Computed values

According to rVV10, WTi₃Se₅S₃ [#156] has an average volume per atom of 21 Å³ per atom.
According to DFT (PBEsol), PtPd₃Ge₄ [#36] has an average volume per atom of 16 Å³ per atom.